Computed values

AlN [F-43m], interstitial H at the intrinsic stacking fault on (111), charge +1 | DFT-r2SCAN | Bader charge of H at the lowest-energy site in the fault: 0.36 e | shortest interatomic distance from H at its lowest-energy position in the fault: 1.035 Å | Bader charge of H far from the fault: 0.39 e | nearest-neighbor distance of H far from the fault: 1.038 Å
additional antimony atom in the amorphous InGaZnO₄ matrix, charge +5, mean over cells | r²SCAN+rVV10 on r²SCAN geometries (remark: not checked against measurements; a learned potential made the glass; a saddle is unconfirmed; a lower path may be missing) | overall barrier to travel 10 Å from the most stable position: 5.52 eV
gas-phase reaction SiH3CH2CHCH2 → CH2CHCH2 + SiH3 | a collision-limit estimate on ωB97M(2)//PBE0-D3(BJ) with Lindemann falloff (remark: not checked against measurements) | upper-limit log10 k (k in s⁻¹) at 300 °C with 100 Pa of N₂ as bath gas: -10.0
isolated system of one neutral germanium atom and one neutral gold atom, lowest electronic state found, relative to the separate atoms | scalar-relativistic PBE0 (remark: not checked against measurements) | interaction potential at an internuclear distance of 0.8 Å: 527.2 eV | interaction potential at an internuclear distance of 0.9 Å: 325.6 eV | interaction potential at an internuclear distance of 1 Å: 204.5 eV | interaction potential at an internuclear distance of 1.1 Å: 127.8 eV | interaction potential at an internuclear distance of 1.2 Å: 79.63 eV | interaction potential at an internuclear distance of 1.3 Å: 49.13 eV
wurtzite GaN with Li on 12.5% of the cation sites and Ta on 12.5% of the cation sites, stress-free, one quasi-random Ga36Li6Ta6N48 cell | DFT-r2SCAN (remark: the same calculation in r2SCAN+rVV10 missed its lab check) | ordinary component of the high-frequency dielectric tensor, E ⊥ c: 5.93 | ε∞ (E ∥ c): 6.31
isolated V atom on substrate-free 1H-WSe₂ single layer with a through-thickness Se divacancy, one Se atom missing from each face at the same lateral site, at the transition state for passing through | r²SCAN+rVV10 | E_def of the sheet: 3.62 eV
bare Al(111) following chlorine adsorption, 7.3 × 10¹⁴ cm⁻² Cl added, 0.83 nm² cell | rev-vdW-DF2//r²SCAN+rVV10 (remark: a rebuilt layer, which a real surface needn't reach; r2SCAN+rVV10 missed its lab check on level shifts) | E_vac − EF: 5.38 eV | work-function difference, modified minus unmodified surface: 1.14 eV
α-Ti | r²SCAN (VASP) (remark: not checked against measurements; the lattice has imaginary phonons at 295 K in one or more functionals) | Fermi surface area (both spin channels included): 25.4 Å⁻² | average Fermi velocity: 3.75 ×10⁵ m/s | electronic density of states at the Fermi energy, N(EF): 0.774 states/(eV atom)